With r2SCAN, we obtain for tetragonal Pd4NiLa2As3 (space group No. 115) a logarithmic derivative of the magnetic moment with respect to volume of 2.86 and a B of 118 GPa. With r2SCAN, we obtain for monoclinic Au4Cu3Mn2 (space group No. 12) a logarithmic derivative of the magnetic moment with respect to volume of 0.28 and a B of 140 GPa.